Formula, Space group, Theory, Calculated band gap Eg [eV], lab value
LiCuIn2O4, P-3m1, HSE, 1.8, -
SiO2, Cmc21, HSE, 7.7, "SiO2 (amorphous, fused silica): band gap 8.7 eV"
Ca2B2O5, P21/c, r²SCAN, 5.5, -
CaBiO2Br, P21/m, r²SCAN+rVV10, 3.6, -
Mn2I3Br, P3m1, HSE, 3.0, -
CuAlSn2As4, I-4, HSE, 0.6, -
K2Lu2HfO6, C2/m, r²SCAN+rVV10, 4.5, -
ScVSi, P4/nmm, r²SCAN, 0.0, -